We ran r²SCAN+rVV10 on BCl₃ adsorbate on a dried a-SiO₂ slab with strained, exposed Si and 1.4 free OH groups/nm² (molecular adsorption, coverage 0.69 nm⁻²) (remark: one small patch, and a learned potential made the glass; the surface is metastable, as it has a lower form; at best metastable, as a reacted form is lower in r2SCAN+rVV10) and found that its surface deformation energy is 0.24 eV, its energy cost of distorting the adsorbate from its free geometry to its adsorbed geometry is 0.92 eV, its interaction energy between the distorted adsorbate and distorted surface is -1.71 eV, its nonlocal dispersion contribution to the adsorption energy is -0.32 eV, its ΔZPVE upon adsorption is 0.02 eV and its highest harmonic ν̃ of the adsorbate is 800 cm^-1.
We ran r²SCAN+rVV10 on HCOOH on Ru(0001) with every fcc hollow filled by H (molecular adsorption, coverage 0.99 nm⁻²) and found that its surface deformation energy is 0.01 eV, its energy cost of distorting the adsorbate from its free geometry to its adsorbed geometry is 0.00 eV, its interaction energy between the distorted adsorbate and distorted surface is -0.31 eV, its nonlocal dispersion contribution to the adsorption energy is -0.18 eV, its ΔZPVE upon adsorption is 0.01 eV and its highest harmonic ν̃ of the adsorbate is 3566 cm^-1.